DFT results

nickel thiophosphate [C2/m], neutral S$_{\mathrm{Ni}}$ defect, 30 atoms per supercell
functional: r2SCAN+rVV10
net spin moment of the cell: 2.002 μB
largest spin moment on one atom: 1.353 μB

PbSn3O8 [Cmmm], neutral Sn vacancy (site 2 of 2), 24-atom cell
functional: PBEsol
net spin moment of the cell: 3.998 μB
largest spin moment on one atom: 0.444 μB

manganese nickel fluoride (MnNiF$_4$) [Cmmm], neutral v$_{\mathrm{F}}$ defect (next to 1 Mn and 2 Ni), 24 atoms per supercell
functional: LDA
remark: not the ground state
net spin moment of the cell: 26.99 μB
largest spin moment on one atom: 4.863 μB

boron nitride [P$\bar{6}$m2], neutral v$_{\mathrm{B}}$ defect (site 2 of 2), 36 atoms per supercell
functional: r2SCAN+rVV10
net spin moment of the cell: 3 μB
largest spin moment on one atom: 0.598 μB

Y$_4$AsO$_4$Cl [P2/m], N$_{\mathrm{O}}$ defect (site 1 of 2), x_N = 12.5%
functional: LDA
remark: doubtful
net spin moment of the cell: 0.025 μB
largest spin moment on one atom: 0.007 μB

magnesium silicon nitride [P3m1], Sb$_{\mathrm{Si}}$ defect, 1/9 substitution
functional: PBEsol
remark: doubtful: the moment doesn't fit the electron count, so bands are partly filled on this k-mesh
net spin moment of the cell: 0.778 μB
largest spin moment on one atom: 0.138 μB

elpasolite cesium sodium yttrium fluoride, S$_{\mathrm{F}}$ defect, x_S = 16.7%
functional: r2SCAN
net spin moment of the cell: 1 μB
largest spin moment on one atom: 0.551 μB

scandium bismuth iron oxide (ScBi$_2$FeO$_6$) [R3], neutral v$_{\mathrm{Bi}}$ defect (site 2 of 2), 30 atoms per supercell
functional: PBE+U
remark: not the ground state; doubtful: the cell may not be fully relaxed
net spin moment of the cell: 12.01 μB
largest spin moment on one atom: 4.338 μB

tungsten disulphide, P$_{\mathrm{S}}$ defect in a sheet, 1/24 substitution
functional: PBE
remark: doubtful
net spin moment of the cell: 0.308 μB
largest spin moment on one atom: 0.020 μB

cobalt nickel silicide (Co$_2$NiSi$_6$) [P$\bar{3}$m1], Mn$_{\mathrm{Co}}$ defect, x_Mn = 12.5%
functional: PBEsol
remark: doubtful
net spin moment of the cell: 0.130 μB
largest spin moment on one atom: 0.110 μB

GaAl4As5 [Cm], neutral Al interstitial, 30-atom cell
functional: PBE+D3
remark: doubtful
net spin moment of the cell: 0.329 μB
largest spin moment on one atom: 0.117 μB

TlI [I4/mmm], neutral Tl interstitial, under +1% of biaxial strain in the (001) plane, 32-atom cell
functional: LDA
remark: doubtful
net spin moment of the cell: 0.000 μB
largest spin moment on one atom: 0.000 μB

lithium aluminum gallium oxide (Li$_3$Al$_2$GaO$_6$) [C2/m], neutral v$_{\mathrm{Li}}$ defect (site 1 of 2), 48 atoms per supercell
functional: PBEsol
remark: doubtful
net spin moment of the cell: 0.457 μB
largest spin moment on one atom: 0.050 μB

ordered Mg$_{0.75}$Zn$_{0.25}$F$_2$ [Pmmm], Al$_{\mathrm{Mg}}$ defect (site 3 of 3), 1/9 substitution
functional: r2SCAN
remark: doubtful
net spin moment of the cell: 0.217 μB
largest spin moment on one atom: 0.027 μB

ordered Cd$_{0.5}$Mg$_{0.5}$S [P3m1], Cu$_{\mathrm{Cd}}$ defect, 1/9 substitution
functional: PBE
net spin moment of the cell: 1 μB
largest spin moment on one atom: 0.362 μB

ordered W$_{0.25}$Mo$_{0.75}$Se$_2$ [P$\bar{6}$m2], Sn$_{\mathrm{Mo}}$ defect (site 1 of 2), 1/9 substitution
functional: rev-vdW-DF2
remark: doubtful
net spin moment of the cell: 0.151 μB
largest spin moment on one atom: 0.050 μB

Zn2STe [R3m], Ga substituting for Zn (next to 3 S and 1 Te), 7.14% Ga
functional: RPBE
net spin moment of the cell: 0.926 μB
largest spin moment on one atom: 0.269 μB

Sr2GaTaO6 [I4/m], F substituting for O (4-fold site), 1 in 18
functional: PBEsol
remark: doubtful: the moment doesn't fit the electron count, so bands are partly filled on this k-mesh
net spin moment of the cell: 0.855 μB
largest spin moment on one atom: 0.229 μB

KH$_2$PO$_3$S [Cm], neutral v$_{\mathrm{H}}$ defect, 32 atoms per supercell
functional: PW91
net spin moment of the cell: 1 μB
largest spin moment on one atom: 0.511 μB

ordered AlAs$_{0.5}$Sb$_{0.5}$ [P1], neutral v$_{\mathrm{Sb}}$ defect (site 3 of 3), 24 atoms per supercell
functional: PBE
remark: doubtful
net spin moment of the cell: 0.394 μB
largest spin moment on one atom: 0.059 μB

manganese(II) sulfide [I$\bar{4}$m2], neutral S$_{\mathrm{i}}$ defect, 32 atoms per supercell
functional: LDA
net spin moment of the cell: 0.000 μB
largest spin moment on one atom: 4.457 μB

tetragonal CsAuCl3 perovskite [I4/mmm], neutral Cu interstitial, 30-atom cell
functional: PBE+D3
remark: doubtful
net spin moment of the cell: 0.279 μB
largest spin moment on one atom: 0.066 μB

magnesium cadmium mercury sulfide (MgCd$_2$Hg$_3$S$_6$) [Cm], neutral v$_{\mathrm{Hg}}$ defect (site 1 of 2), 36 atoms per supercell
functional: PBEsol+D3
remark: doubtful
net spin moment of the cell: 0.485 μB
largest spin moment on one atom: 0.089 μB

stishovite (silicon dioxide), neutral v$_{\mathrm{Si}}$ defect, 24 atoms per supercell
functional: LDA (VWN)
remark: doubtful: the moment doesn't fit the electron count, so bands are partly filled on this k-mesh
net spin moment of the cell: 2.973 μB
largest spin moment on one atom: 0.425 μB